Computed values

Within r²SCAN+rVV10, NpBe₂CsCl₈ (space group R-3) is found to have a local magnetic moment on Np of 3.70 μB.
TiHf (space group Cmcm) was studied in r2SCAN, where its local magnetic moment on Hf equals -0.05 μB and its local magnetic moment on Ti equals 0.20 μB.
Within r²SCAN+rVV10, TlPu2I6 (space group P-31m) is found to have a local magnetic moment on Pu of 5.28 μB and a local magnetic moment on I of -0.04 μB.
PtCuLa₄Ra₂O₁₀ (space group Cmmm) was studied in r2SCAN, where its local magnetic moment on Cu equals 0.61 μB.